First-principles data

| Compound | Space group | System | Method | Remark | Isotropic hyperfine interaction with the ²⁹Si nucleus [MHz] | ²⁹Si anisotropic hyperfine parameter b (with A∥ = a + 2b) [MHz] |
|---|---|---|---|---|---|---|
| diamond cubic Si | - | pair made of a substitutional carbon atom and cobalt at an interstitial site, charge 0, spin 1/2, about C2v symmetry, nucleus: Si with 4 Si at 2.36 to 2.44 Å, 4.7 Å from the atom with the most spin, mean of 2 alike | DD-PBE0 on HSE06 geometries | the isotropic part lacks core polarization | 5.95 | -0.07 |
| 4H-SiC | - | substitutional chromium on the silicon site, 4H polytype, charge +1, spin 1/2, on the hexagonal site of Si, about C1 symmetry, nucleus: Si with 4 C at 1.87 to 1.91 Å, 3.11 Å from the atom with the most spin | DD-PBE0 on HSE06 geometries | the isotropic part lacks core polarization | -27.4 | -2.42 |
| alpha-quartz SiO2 | P3221 | lithium at an interstitial site, charge 0, spin 1/2, about C1 symmetry, nucleus: Si with 4 O at 1.65 to 1.76 Å, with the most spin | r2SCAN on HSE06 geometries | this charge is never the stable one; its structure isn't quite that of the measured centre; the isotropic part lacks core polarization | -1013 | -39.2 |
| β-Si3N4 | - | substitutional chromium on the silicon site, charge -2, spin 2, about Cs symmetry, nucleus: Si with 4 N at 1.64 to 1.76 Å, 2.93 Å from the atom with the most spin, mean of 2 alike | HSE | the isotropic part lacks core polarization | -6.14 | -0.49 |